First-principles data

## In8Bi7P (No. 216)
GGA-PBEsol results
bulk modulus: 38 GPa